DFT results

4H-SiC (P63mc) doped with oxygen to 1.3×10²¹ cm⁻³ (2.78% of the carbon sites), periodic array of neutral dopants, site beside 4 Si (quasi-cubic), at the undoped r2SCAN lattice, site symmetry m, no spin-orbit coupling by r²SCAN (remark: not checked against measurements; another form is close in energy, and other methods may prefer it) => shift of the valence band maximum on doping, referenced to the host atomic cores -0.077 eV, spectral weight retained by the valence band edge 91 %, O share of the VB edge 1.1 %, E_C(doped) − E_C(undoped) with the host cores aligned -0.012 eV, conduction-band-edge spectral weight after doping 92 %, fraction of the conduction band edge state on oxygen 1.1 %
P-3m1 HfS2 doped with 3.1×10^20 cm^-3 Ta on Hf sites (2.08% substitution), bulk layered crystal, periodic array of neutral dopants, at the undoped r2SCAN+rVV10 lattice, no spin-orbit coupling by r²SCAN on r²SCAN+rVV10 geometries (remark: not checked against measurements; its carriers are neither clearly free nor bound) => shift of the valence band maximum on doping, referenced to the host atomic cores -0.008 eV, spectral weight retained by the valence band edge 100 %, Ta share of the VB edge 0.0 %, spin splitting at the top of the valence band (E_minority − E_majority) 0.002 eV